Calculated properties

With ωB97X-D3(BJ), we obtain for gaseous MoCl2I⁺ (triplet, cation of: dichloroiodomolybdenum) a zero-point energy of 0.092 eV.
Calculations on gaseous CuCp⁺ (doublet, cation of: (cyclopentadienyl)copper) with ωB97X-D3(BJ) yield a zero-point energy of 2.190 eV.
Calculations on gaseous FeI2(CO)3⁺ (doublet, rearranged, cation of: tricarbonyldiiodoiron) with ωB97X-D3(BJ) (remark: a ground state's spin is unsure; lacks the spin-orbit correction) yield a zero-point energy of 0.692 eV.
Calculations on gaseous InMe2I (name: iododimethylindium) with ωB97X-D3(BJ) yield a zero-point energy of 1.964 eV.
Calculations on gaseous CHFClBr (name: bromochlorofluoromethane) with ωB97X-D3(BJ) yield a zero-point energy of 0.582 eV, a lowest harmonic wavenumber of 230 cm-1 and a highest harmonic wavenumber of 3183 cm-1.
Calculations on gaseous O3⁻ (doublet, anion of: ozone) with ωB97X-D3(BJ) yield a zero-point energy of 0.169 eV.
With ωB97X-D3(BJ), we obtain for gaseous n-C4H10 (name: butane) a zero-point energy of 3.615 eV.
Calculations on gaseous Sn(O2CH)⁺ (singlet, cation of: (formato)tin) with ωB97X-D3(BJ) yield a zero-point energy of 0.640 eV, a lowest harmonic wavenumber of 272 cm-1 and a highest harmonic wavenumber of 3165 cm-1.
Calculations on gaseous GeMe2I⁺ (singlet, cation of: iododimethylgermanium) with ωB97X-D3(BJ) yield a zero-point energy of 2.014 eV.
With ωB97X-D3(BJ), we obtain for gaseous B(SH)⁻ (doublet, anion of: (sulfanyl)boron) a zero-point energy of 0.220 eV.
Calculations on gaseous Ru(CO)(CNMe) (name: carbonyl(methyl isocyanide)ruthenium) with ωB97X-D3(BJ) (remark: a ground state's spin is unsure) yield a zero-point energy of 1.525 eV.
Calculations on gaseous Mo(PH3)⁺ (sextet, cation of: (phosphine)molybdenum) with ωB97X-D3(BJ) yield a zero-point energy of 0.740 eV, a lowest harmonic wavenumber of 274 cm-1 and a highest harmonic wavenumber of 2540 cm-1.
Calculations on gaseous AlH2 (name: aluminium dihydride) with ωB97X-D3(BJ) yield a zero-point energy of 0.280 eV.
With ωB97X-D3(BJ), we obtain for gaseous VCl2⁻ (quintet, anion of: vanadium dichloride) a zero-point energy of 0.046 eV.
Calculations on gaseous Sn(CH2SiMe3)Cl3 (name: trichloro(trimethylsilylmethyl)tin) with ωB97X-D3(BJ) yield a zero-point energy of 3.892 eV.
With ωB97X-D3(BJ), we obtain for gaseous Sr(O2CH) (name: (formato)strontium) a zero-point energy of 0.623 eV, a lowest harmonic wavenumber of 188 cm-1 and a highest harmonic wavenumber of 3024 cm-1.
Calculations on gaseous Hacac (name: acetylacetone (enol)) with ωB97X-D3(BJ) yield a zero-point energy of 3.366 eV.
With ωB97X-D3(BJ), we obtain for gaseous SiMe2(NH2)⁻ (singlet, anion of: amidodimethylsilicon) a zero-point energy of 2.654 eV.
Calculations on gaseous Ta(NtBu)Cl3⁺ (doublet, cation of: (tert-butylimido)trichlorotantalum) with ωB97X-D3(BJ) yield a zero-point energy of 3.534 eV.
Calculations on gaseous MoH4⁺ (quartet, rearranged, cation of: molybdenum tetrahydride) with ωB97X-D3(BJ) yield a zero-point energy of 0.730 eV, a lowest harmonic wavenumber of 188 cm-1 and a highest harmonic wavenumber of 3648 cm-1.
Calculations on gaseous RuCpEt⁺ (doublet, cation of: (cyclopentadienyl)(ethyl)ruthenium) with ωB97X-D3(BJ) yield a zero-point energy of 4.092 eV.
Calculations on gaseous Mo(CO)4(NMe3) (name: tetracarbonyl(trimethylamine)molybdenum) with ωB97X-D3(BJ) yield a zero-point energy of 4.281 eV.
Calculations on gaseous InH(NH2)⁺ (singlet, cation of: amidohydridoindium) with ωB97X-D3(BJ) (remark: a structure keeps a stray imaginary mode) yield a zero-point energy of 0.834 eV and a highest harmonic wavenumber of 3701 cm-1.
Calculations on gaseous HfCpCl3⁻ (doublet, anion of: trichloro(cyclopentadienyl)hafnium) with ωB97X-D3(BJ) yield a zero-point energy of 2.346 eV.